Calculated properties

Ag4Au5Cu in P2/m | DFT-PBEsol | compression modulus: 150 GPa
CrAs2 in Cmc21 | PET-OMat-S (machine-learned potential) | Debye temperature from elastic wave velocities: 407.5 K
monoclinic InNi$_{3}$Sn$_{3}$ in No. 8 | v2-sregTM | calculated bandgap energy: 0.0 eV
tetragonal ZrGe$_{5}$As$_{8}$ in No. 82 | DFT (r2SCAN) | calculated bandgap energy: 0.0 eV
MnPb4 in Fmmm, +2% biaxial strain in the (001) plane | DFT-PBEsol (remark: not the ground state; doubtful: the average over energy may be far from the value at the Fermi level itself, and can even change the other way) | mean density of states in a window of roughly ±0.4 eV centred on E$_{F}$: 0.673 states/eV per atom
Sr3Sc2HfO9 in P-3m1 | SCAN+rVV10 (remark: doubtful: it includes the strain energy of another functional's geometry) | enthalpy of formation: -3.3 eV per atom
tetragonal TiPtGe in No. 129, (001)-plane biaxial strain: +0.75% | DFT (r2SCAN) | a-axis lattice constant: 4.438 Å | c lattice constant: 5.677 Å | theoretical density: 9.374 g cm⁻³ | average nearest-neighbor distance ⟨d$_{NN}$⟩: 2.613 Å | shortest center-to-vertex distance in the Ti coordination polyhedron: 2.565 Å | d$_{max}$ from Ti to its first coordination shell: 3.138 Å
monoclinic TaNbI$_{6}$Br$_{2}$ in No. 5, -1.5% [010] uniaxial strain | r²SCAN+D3(BJ) | calculated lowest direct band-gap energy E$_{dir}$: 0.359 eV
hexagonal FeCoPb in No. 194 | DFT-PBEsol | mean density of states in a window of roughly ±0.2 eV centred on E$_{F}$: 1.186 states/eV per atom | spin polarization P close to the Fermi level: -63.82 % | maximum site-projected spin moment: 2.652 μB
monoclinic Co$_{3}$RuAl$_{2}$ in No. 8, lattice parameters set to Co$_{3}$NiAl$_{2}$ values | DFT (r2SCAN) | mean density of states in a window of roughly ±0.2 eV centred on E$_{F}$: 0.526 states/eV per atom | spin polarization P close to the Fermi level: -9.43 % | maximum site-projected spin moment: 1.601 μB
monoclinic Zr$_{2}$Pt$_{2}$Se$_{5}$Te$_{3}$ in No. 6, -1.6% [100] uniaxial strain | r²SCAN+rVV10 | a-axis lattice constant: 6.190 Å | b lattice parameter: 3.843 Å | c lattice constant: 12.65 Å | theoretical density: 7.466 g cm⁻³ | average nearest-neighbor distance ⟨d$_{NN}$⟩: 2.606 Å | shortest center-to-vertex distance in the Se coordination polyhedron: 2.541 Å
K2TiPoO6 in Fm-3m | DFT (r2SCAN) | theoretical density: 5.554 g cm⁻³ | average nearest-neighbor distance ⟨d$_{NN}$⟩: 2.150 Å | a-axis lattice constant: 8.018 Å | mean Ti-site bond distance (CN = 6): 1.970 Å
orthorhombic Ga$_{2}$BN$_{3}$ in No. 44 | DFT-PBEsol | hole conductivity effective mass (directional harmonic mean): 0.486 mₑ
tetragonal ScB$_{4}$N$_{5}$ in No. 82 | SevenNet-l3i5 (machine-learned potential) | c$_{44}$: 140.3 GPa | polycrystalline Poisson's ratio ν (Hill average): 0.285 | longitudinal acoustic velocity (polycrystalline average): 10.84 km/s | polycrystalline transverse sound velocity: 5.944 km/s | Debye temperature from elastic wave velocities: 1029 K
monoclinic BaEu$_{2}$Cu$_{6}$Al$_{3}$ in No. 12, (010) plane strained biaxially by +3.6%, remaining dimensions unchanged | hybrid DFT (HSE06) | calculated bandgap energy: 0.0 eV
NbPt3 in I4/mmm, +2.4% biaxial strain in the (001) plane | DFT-PBEsol | calculated bandgap energy: 0.0 eV